With LDA, we obtain for Ti3Pd2PtIn3 intermetallic (space group P-62m) (+3.6% uniaxial strain along [0001]) a magnetic moment of 0.0 μB per atom.

With LDA, we obtain for MnSnSe4 (manganese tin selenide) (space group P2/m) (spins 90° spiral) a magnetic moment of 0.0 μB per atom.

With HSE, we obtain for MnSc2TeO8 (space group Cmmm) (spins alternating (001) planes) a magnetic moment of 0.0 μB per atom.

Calculations on TiNbMo2O6 (titanium niobium molybdenum oxide) (space group R3) (at 5 GPa) with r²SCAN yield a magnetic moment of 0.3 μB per atom.

Calculations on OsCl4 (osmium chloride) (space group Cmmm) (+2% biaxial strain in the (001) plane) with PBEsol+SOC yield a magnetic moment of 0.0 μB per atom.

Calculations on LiSmAg2P2 (lithium samarium silver phosphide) (space group P-3m1) with r2SCAN+SOC yield a magnetic moment of 0.9 μB per atom.

With r²SCAN, we obtain for KNaMnCl6 (space group C2) (spins up-up-down) a magnetic moment of 0.1 μB per atom.

With GGA-PBEsol, we obtain for MnNi7 (space group P-6m2) a magnetic moment of 0.9 μB per atom.

Calculations on Au3Ni4 intermetallic (space group C2/m) (spins alternating (010) planes) with TM yield a magnetic moment of 0.0 μB per atom.

With r2SCAN+D3(BJ), we obtain for ZrV2SnSe8 (zirconium vanadium tin selenide) (space group P-3m1) (spins alternating (0001) planes) a magnetic moment of 0.0 μB per atom.

With r²SCAN, we obtain for GaNiSi2O6 (space group R3) (R3 order with 23% unlike pairs) a magnetic moment of 0.2 μB per atom.

With MS-PBEl, we obtain for ScNbMnFe intermetallic (space group P42/mmc) (+1.5% biaxial strain in the (001) plane) (remark: doubtful: the cell isn't fully relaxed) a magnetic moment of 0.0 μB per atom.

With r²SCAN, we obtain for TaCo4Au intermetallic (space group F-43m) (remark: doubtful) a magnetic moment of 1.0 μB per atom.

Calculations on NbCo2 intermetallic (space group P63/mmc) (-4.5% biaxial strain in the (10-10) plane, other dimensions held) with HSE (remark: doubtful) yield a magnetic moment of 1.4 μB per atom.

Calculations on UPd2Ge2 (space group I4/mmm) with BEEF-vdW (remark: not the ground state) yield a magnetic moment of 0.5 μB per atom.

With WC, we obtain for Mn3Ge (manganese germanide) (space group Pm-3m) (+3% uniaxial strain along [001], other dimensions held) a magnetic moment of 1.3 μB per atom. As measured, unstrained Mn3Ge (D0_22, I4/mmm) has a saturation moment per atom of 0.23 μB (298 K, composition Mn3.4Ge).

With HSEsol, we obtain for Yb2NiPdSb2 (ytterbium nickel palladium antimonide) (space group P-4m2) (on the lattice of Yb2PdPtSb2) a magnetic moment of 0.1 μB per atom.

With r²SCAN, we obtain for USb2 (uranium antimonide) (space group Pa-3) a magnetic moment of 0.7 μB per atom.

Calculations on LiTmS2 (space group R-3m) with LDA (VWN) yield a magnetic moment of 0.5 μB per atom.

Calculations on Pb2FeTaO6 (lead iron tantalum oxide) (space group Pmm2) (+1% uniaxial strain along [001]) with mBEEF (remark: not the ground state) yield a magnetic moment of 0.5 μB per atom.

With GGA-PBEsol, we obtain for α-MnO2 (remark: not the ground state) a magnetic moment of 1.0 μB per atom.

Calculations on AgCrTe2 (silver chromium telluride) (space group Cm) with LDA (remark: not the ground state) yield a magnetic moment of 0.0 μB per atom.

With LDA, we obtain for Y3FeIn5 intermetallic (space group P-62m) (remark: not the ground state) a magnetic moment of 0.2 μB per atom.

With r²SCAN, we obtain for Fe2C (iron carbide) (space group I4/mcm) a magnetic moment of 1.6 μB per atom. When Fe2C (ε) is measured, the saturation moment per atom is 1.15 μB.